DFT results

According to PBEsol ΔSCF on r2SCAN+rVV10 geometries, a surface Mo atom (bonded to H and 10 Mo; level with the adsorbate-free surface's top heavy atom; one of 4 alike) beside reacted SiH2I2 (split into Si (on Mo), 2 × H (on Mo) and 2 × I (on Mo)) on bare Mo(110) (coverage 0.89 per nm²) (remark: its lab check passed, but had no case like this; other products may be lower) has a Mo 3d5/2 core-level binding energy relative to EF (calibrated against one experimental peak) of 227.72 eV and a Mo 3d5/2 core-level shift with respect to the substrate line of -0.17 eV.

At the ωB97M-V//r2SCAN+rVV10 level, the ligand transfer Cl* + Hhfac → hfac* + HCl, which hands hfac to a top Hf atom (originally bonded to 4 O and 3 Cl) on chlorinated (-111)-oriented slab of monoclinic HfO2 with 9.2 × 10¹⁴ chlorine atoms per cm² (1.31 nm² surface cell) (remark: not checked against measurements; includes the strain of a crowded layer) shows a ΔE_ads before reaction (negative if bound) of -0.59 eV.

At the HISS level, V_O containing one H in amorphous In_1Ga_2Zn_1O_x (remark: a learned potential made the glass; not checked against measurements; in r2SCAN it would probably ionise first at some sites) shows a standard deviation among sites of the lowest single-hop barrier for hydrogen hopping from a metal to a hydroxyl, charge state +1 of 0.35 eV and a σ(Ea,min) over sites for a single metal-to-metal H hop, q = +1 of 0.47 eV.

At the r2SCAN ΔSCF on r2SCAN+rVV10 geometries level, a surface Ru atom (bonded to 9 Ru, and to C of the adsorbate; 0.1 Å above the adsorbate-free surface's top heavy atom) beside intact adsorbed CO2 on clean Ru(0001) surface (coverage = 0.99/nm2) shows a Ru 3d5/2 core-level binding energy relative to EF (calibrated against one experimental peak) of 279.72 eV, a Ru 3d5/2 core-level shift with respect to the substrate line of -0.28 eV, an initial-state term of ΔEB(Ru 3d5/2) relative to the substrate line of -0.27 eV and a relaxation contribution to the Ru 3d5/2 chemical shift with respect to the substrate peak of -0.01 eV.

At the hybrid DFT (HSE06) level, the Sn_Ga–Zn_Ga pair in InGaZnO4 [P2/m] (cation-ordered structure, lowest-energy configuration for each charge state) (remark: not checked against measurements) shows an Ω_rel at q = 0 of 10.3 Å^3, a dE_f/dε for biaxial strain in the (001) plane, tension positive, q = 0 of -71 meV/% and a strain derivative of the defect formation energy under uniaxial tension along [100], charge state 0 of -12 meV/%.

According to DFT (r2SCAN), the Σ99 (557)[1-10] symmetric tilt grain boundary in diamond-cubic Si (remark: not checked against measurements; a lower structure may exist; may depend on the cell's size) has an ideal work of separation of 2.68 J/m^2.

At the ωB97M-V//ωB97X-D3(BJ) level, gaseous PH2 (name: phosphorus dihydride) shows a cation energy change on optimisation from the neutral molecule's geometry of 0.00 eV and an energy change of the anion on relaxation from the neutral geometry of 0.00 eV.

According to r2SCAN+rVV10, the antipolar Pbca phase of ZrO2 with 6.25% Ge substitution on the cation sublattice (lattice-matched to the polar phase's (111) plane under +1% biaxial strain, own minimum-energy orientation, cation disorder from a single Zr30Ge2O64 SQS) (remark: not checked against measurements) has an energy above the polar Pca2_1 film of 31.5 meV per formula unit.

At the transition-state theory on optB88-vdW//r2SCAN+rVV10 level, the reaction O-H* + Ru(C6H6)(chd) → O-Ru(C6H6)(chd·H)* (Ru(C6H6)(chd) = (benzene)(1,3-cyclohexadiene)ruthenium) on Cu2O(100) surface bearing 5.6 bridging OH groups per nm², representing the native oxide of copper (10 Pa gas pressure, 1.43 nm² cell) (remark: r2SCAN+rVV10 missed its lab check on sticking probabilities; a lower path may exist; with estimated vibrations) shows a log10[k(250 °C)/s⁻¹] for the adsorbed precursor state reacting of -0.8.

According to DFT (r2SCAN), an interstitial O2 molecule in amorphous In-Ga-Zn oxide (In:Ga:Zn = 2:3:1) (at a site beside a void where it rests at charge 0 as a triplet O2 molecule, with O bonded to no metal, and O bonded to no metal) (remark: a learned potential made the glass; not checked against measurements, and a related check on crystals missed; one site in one model) has a (1-/0) acceptor level below the conduction band of 0.56 eV.

According to hybrid DFT (HSE06), Hf_Ta in orthorhombic Ta3N5 (4c Wyckoff site, 6 N neighbors at an average of 2.08 Å, chemical potentials referenced to the elemental phases (Δμi = 0)) (remark: a hybrid suits this metal reservoir poorly; not checked against measurements) has a midgap formation energy of -0.52 eV, a defect charge state q (EF at midgap) of -1 e, an E_form at the VBM (q = +3) of -2.43 eV and an E_form at the VBM (q = -1) of 0.61 eV.

At the ωB97X-D3(BJ) level, gaseous SnCl2(SMe2)⁻ (doublet, in loosely held pieces, anion of: dichloro(dimethyl sulfide)tin) shows a zero point energy (ZPE) of 2.147 eV.